[r2SCAN+rVV10] trigonal NdRuBr (P3̄m1, #164), (0001) surface plane: surface energy σ = 0.1 J/m²
[r²SCAN] dolomite-type barium titanium borate, (0001) surface plane: surface energy σ = 0.7 J/m²
[r2SCAN+rVV10] monoclinic fluorophenol (C₆H₅OF) (P2₁, #4), (001) surface plane: surface energy σ = 0.1 J/m²
[r²SCAN] hexagonal Hf₂Mn₃Ge (P6₃/mmc, #194), (101̄2) surface plane: surface energy σ = 2.2 J/m²
[r²SCAN] cubic CaCu₃Rh₄O₁₂ (Im3̄, #204), (301) surface plane: surface energy σ = 1.5 J/m²
[r²SCAN] chalcopyrite-type BeSiP₂, (102) surface plane: surface energy σ = 1.3 J/m²
[r²SCAN] orthorhombic CaRh₅P₃ (Cmcm, #63), (131) surface plane: surface energy σ = 1.5 J/m²
[r2SCAN+rVV10] KCl5 (Cm), (20-3) surface: surface energy σ = 0.1 J/m²
[r²SCAN] hexagonal Ti₃V₂Si₃ (P6₃/mcm, #193), (0001) surface plane: surface energy σ = 2.3 J/m²
[r²SCAN] cubic Cu₃Ru₄O₁₂ (Im3̄, #204), (100) surface plane: surface energy σ = 1.4 J/m²
[r2SCAN+rVV10] orthorhombic NaSi₂N₃ (Cmc2₁, #36), (110) surface plane: surface energy σ = 1.7 J/m²
[r2SCAN+rVV10] orthorhombic phosphoryl dibromide fluoride (POBr₂F) (Pnma, #62), (120) surface plane: surface energy σ = 0.1 J/m²
[r²SCAN] Mg2Al4Si5O18 (Cccm), (100) surface (remark: perhaps lowered by a distortion): surface energy σ = 1.6 J/m²
[r²SCAN] tetragonal W₅Mn₄Ru (P4/mmm, #123), (103) surface plane: surface energy σ = 2.6 J/m²
[r²SCAN] hexagonal Nb₃Te₄ (P6₃/m, #176), (123̄0) surface plane: surface energy σ = 0.6 J/m²
[r2SCAN+rVV10] rhombohedral CdAlSbS (R3m, #160), (112̄0) surface plane: surface energy σ = 0.6 J/m²